First-principles data

PET-OMat-S (machine-learned potential) predicts that ZnCu₂Sc₃ in P4/mmm has a formation energy of -0.31 eV per atom.

PET-OMAD-S (machine-learned potential) predicts that Ir2Sn3 in C2/c (remark: without LO-TO splitting) has a highest zone-center phonon of 233 cm⁻¹.

MACE-MPA-0 (machine-learned potential) predicts that Pd₂P in Cmc2₁ (remark: doubtful: it relaxed to a cell whose proportions differ from the given one's by over 8%) has a formation energy of -0.42 eV per atom.

GGA-PBEsol gives the point defect Ir_Co (8-fold site) in Al₂Co₃Fe in P4/mmm (1 in 12) a lattice constant a of 2.842 Å, a lattice constant c of 8.493 Å, a mean distance from the doped site to its 8 nearest neighbours of 2.516 Å and a change in volume per atom of 1.838 %.